First-principles data

Formula	Symmetry	Method	Result
TaAgPt$_{3}$	Cm, monoclinic	EAM (force field)	Hill-averaged shear modulus G$_{H}$ 27.13 GPa; polycrystalline Young's modulus (Hill) 77.34 GPa; maximum zone-centre phonon frequency ω$_{max}$ of the modelled cell 173.7 cm-1; ν (Hill average) 0.426; polycrystalline longitudinal sound velocity 3.385 km s⁻¹; speed of sound (shear waves, polycrystal) 1.218 km s⁻¹
TiCoPtGa	I$\bar{4}$m2, tetragonal	PET-OMat-S (machine-learned potential)	Hill-averaged shear modulus G$_{H}$ 63.06 GPa; polycrystalline Young's modulus (Hill) 169.5 GPa; elastic stiffness constant C$_{11}$ 217.7 GPa; elastic stiffness constant C$_{12}$ 175.1 GPa; elastic stiffness constant C$_{13}$ 139.8 GPa; elastic stiffness constant C$_{33}$ 285.9 GPa
Sn$_{3}$Ge$_{2}$Si$_{7}$	Cm, monoclinic	PET-MAD-S 1.6 (machine-learned potential)	Hill-averaged shear modulus G$_{H}$ 39.83 GPa; polycrystalline Young's modulus (Hill) 100.1 GPa; ν (Hill average) 0.257; calculated Vickers hardness (empirical relation) 6.014 GPa
In2AlGaSe6	P1	PET-OMat-S (machine-learned potential)	Hill-averaged shear modulus G$_{H}$ 14.15 GPa; polycrystalline Young's modulus (Hill) 35.03 GPa; maximum zone-centre phonon frequency ω$_{max}$ of the modelled cell 375.4 cm-1; energy of mixing ΔE$_{mix}$ (reference states: InGaSe$_{3}$ and InAlSe$_{3}$, both in space group Cc) 0.166 meV per atom; ν (Hill average) 0.238; polycrystalline longitudinal sound velocity 2.973 km s⁻¹
MgLa2FeSe5S	P1	MACE-MPA-0 (machine-learned potential)	Hill-averaged shear modulus G$_{H}$ 12.46 GPa; polycrystalline Young's modulus (Hill) 33.78 GPa; maximum zone-centre phonon frequency ω$_{max}$ of the modelled cell 317.2 cm-1; energy of mixing ΔE$_{mix}$ (reference states: MgLa$_{2}$FeS$_{6}$ and MgLa$_{2}$FeSe$_{6}$, both in space group R$\bar{3}$) -16.51 meV per atom; ν (Hill average) 0.356; polycrystalline longitudinal sound velocity 3.203 km s⁻¹
Si$_{4}$SeS	P$\bar{1}$, triclinic	r2SCAN+rVV10	Hill-averaged shear modulus G$_{H}$ 28.04 GPa; polycrystalline Young's modulus (Hill) 68.06 GPa; energy of mixing ΔE$_{mix}$ (reference states: Si$_{2}$Se and Si$_{2}$S, both in space group Cmcm) -1.732 meV per atom; ν (Hill average) 0.214
Zr$_{2}$Nb$_{2}$Ru	R3m, rhombohedral	PET-OMAD-S (machine-learned potential)	Hill-averaged shear modulus G$_{H}$ 51.10 GPa; polycrystalline Young's modulus (Hill) 137.2 GPa; maximum zone-centre phonon frequency ω$_{max}$ of the modelled cell 204.3 cm-1; energy of mixing ΔE$_{mix}$ (reference states: Zr$_{4}$Ru and Nb$_{4}$Ru, both in space group R$\bar{3}$m) 43.19 meV per atom; ν (Hill average) 0.343; polycrystalline longitudinal sound velocity 4.953 km s⁻¹
Y2SnN	P63/mmc	PET-OMat-S (machine-learned potential)	Hill-averaged shear modulus G$_{H}$ 58.47 GPa; polycrystalline Young's modulus (Hill) 144.3 GPa; elastic stiffness constant C$_{11}$ 170.0 GPa; elastic stiffness constant C$_{12}$ 45.17 GPa; elastic stiffness constant C$_{13}$ 53.03 GPa; elastic stiffness constant C$_{33}$ 170.2 GPa
BaRhPdBi$_{2}$	P2$_{1}$/m, monoclinic	SevenNet-0 (machine-learned potential)	Hill-averaged shear modulus G$_{H}$ 16.52 GPa; polycrystalline Young's modulus (Hill) 46.00 GPa; ν (Hill average) 0.392; polycrystalline longitudinal sound velocity 3.114 km s⁻¹; speed of sound (shear waves, polycrystal) 1.311 km s⁻¹; elastic Debye temperature θ$_{D}$ 148.2 K
Cu$_{3}$S$_{2}$Cl$_{2}$	I2$_{1}$3, cubic	MACE-MPA-0 (machine-learned potential)	Hill-averaged shear modulus G$_{H}$ 11.70 GPa; polycrystalline Young's modulus (Hill) 32.31 GPa; elastic stiffness constant C$_{11}$ 54.17 GPa; elastic stiffness constant C$_{12}$ 40.45 GPa; elastic stiffness constant C$_{44}$ 16.73 GPa; maximum zone-centre phonon frequency ω$_{max}$ of the modelled cell 334.3 cm-1
Ba$_{4}$Pb$_{2}$HfO$_{8}$	I4/mmm, tetragonal	SevenNet-0 (machine-learned potential)	Hill-averaged shear modulus G$_{H}$ 33.25 GPa; polycrystalline Young's modulus (Hill) 86.79 GPa; maximum zone-centre phonon frequency ω$_{max}$ of the modelled cell 540.0 cm-1; ν (Hill average) 0.305; polycrystalline longitudinal sound velocity 4.146 km s⁻¹; speed of sound (shear waves, polycrystal) 2.196 km s⁻¹
Ca2HFBr2	P-4m2	rVV10	Hill-averaged shear modulus G$_{H}$ 20.24 GPa; polycrystalline Young's modulus (Hill) 50.02 GPa; elastic stiffness constant C$_{11}$ 90.98 GPa; elastic stiffness constant C$_{12}$ 20.26 GPa; elastic stiffness constant C$_{13}$ 22.91 GPa; elastic stiffness constant C$_{33}$ 25.59 GPa
Ag$_{2}$Nb$_{2}$Se$_{5}$S	Amm2, orthorhombic	PET-OMAD-S (machine-learned potential)	Hill-averaged shear modulus G$_{H}$ 27.29 GPa; polycrystalline Young's modulus (Hill) 73.54 GPa; maximum zone-centre phonon frequency ω$_{max}$ of the modelled cell 335.7 cm-1; energy of mixing ΔE$_{mix}$ (reference states: AgNbSe$_{3}$ and AgNbS$_{3}$, both in space group Cmcm) -3.061 meV per atom; ν (Hill average) 0.347; polycrystalline longitudinal sound velocity 4.108 km s⁻¹
Co$_{3}$PdFe	Cmcm, orthorhombic	MACE-MPA-0 (machine-learned potential)	Hill-averaged shear modulus G$_{H}$ 56.22 GPa; polycrystalline Young's modulus (Hill) 151.6 GPa; maximum zone-centre phonon frequency ω$_{max}$ of the modelled cell 236.8 cm-1; ν (Hill average) 0.348; polycrystalline longitudinal sound velocity 5.143 km s⁻¹; speed of sound (shear waves, polycrystal) 2.481 km s⁻¹
TaSiGe	P3$_{1}$12, trigonal	PET-OMat-S (machine-learned potential)	Hill-averaged shear modulus G$_{H}$ 108.7 GPa; polycrystalline Young's modulus (Hill) 267.6 GPa; energy of mixing ΔE$_{mix}$ (reference states: TaSi$_{2}$ and TaGe$_{2}$, both in space group P6422) 30.41 meV per atom; ν (Hill average) 0.232; polycrystalline longitudinal sound velocity 5.572 km s⁻¹; speed of sound (shear waves, polycrystal) 3.293 km s⁻¹
Ti$_{3}$Pt$_{2}$NiGe$_{3}$	Imm2, orthorhombic	MACE-MPA-0 (machine-learned potential)	Hill-averaged shear modulus G$_{H}$ 54.99 GPa; polycrystalline Young's modulus (Hill) 147.3 GPa; ν (Hill average) 0.339; polycrystalline longitudinal sound velocity 5.094 km s⁻¹; speed of sound (shear waves, polycrystal) 2.513 km s⁻¹; elastic Debye temperature θ$_{D}$ 325.6 K